DFT results

Within HSE06 ΔSCF on r2SCAN+rVV10 geometries, a surface Ge atom (bonded to H and 2 Ge, and to F of the adsorbate; 1.6 Å below the adsorbate-free surface's top heavy atom) beside reacted F2 (split into 2 × F (on Ge)) on Ge(100)-(2×1), with one OH and one H on each dimer, and every OH on the same side of the row (coverage 0.78 per nm²) (remark: a 3p hole stands in for the 3d one; other products may be lower) is found to have a Ge 3d5/2 core ionization energy (relative to the vacuum level of the surface with no adsorbate, calibrated using one experimental peak) of 34.94 eV and an E_B(Ge 3d5/2) − E_B(substrate Ge 3d5/2) of 0.98 eV. A surface Ge atom (bonded to 2 Si and Ge, and to Cl of the adsorbate; 0.5 Å below the adsorbate-free surface's top heavy atom) beside reacted ClF3 (split into Cl (on Ge) and 3 × F (on Si)) on (100)-oriented Si₀.₅Ge₀.₅ with a bare surface (tilted dimers, p(2×2) superstructure) (coverage = 0.82/nm2) was studied in r2SCAN ΔSCF on r2SCAN+rVV10 geometries (remark: one random arrangement of the alloy; a 3p hole stands in for the 3d one; other products may be lower), where its Ge 3d5/2 core ionization energy (relative to the vacuum level of the surface with no adsorbate, calibrated using one experimental peak) equals 34.49 eV, its E_B(Ge 3d5/2) − E_B(substrate Ge 3d5/2) equals 0.57 eV, its Ge 3d5/2 BE shift from the substrate line (initial-state part only) equals 0.35 eV and its final-state component of the Ge 3d5/2 CLS (referenced to the substrate line) equals 0.22 eV.